| compound | space group | case | functional | result |
|---|---|---|---|---|
| ordered Cd₀.₅Zn₀.₅S | P4̄m2, No. 115 | S self-interstitial (Sᵢ) | r²SCAN with HSE06 band edges | ε(0/1+) − E_v 0.52 eV; E_c − ε(0/1+) 2.02 eV |
| CuGePS | R3m, No. 160 | Sb on the Ge site (Sb_Ge) | r²SCAN with HSE06 band edges | emission bandwidth at 300 K for hole capture by a center of charge 0 0.23 eV |